Task: estimate the r2SCAN molecular dynamics result for one impact of a neutral 25 eV N atom on clean m-HfO2(-111) (at normal incidence, lateral offsets 0.80 Å from O (1.2 Å down from the top) and 1.59 Å from Hf (1.2 Å down from the top), surface at 0 K) (remark: one trajectory, not a mean).
Answer: maximum depth d_max of N below the topmost host atom (negative above it) 3.09 Å, r_min(projectile–Hf) over the trajectory 1.56 Å and r_min(projectile–O) over the trajectory 1.03 Å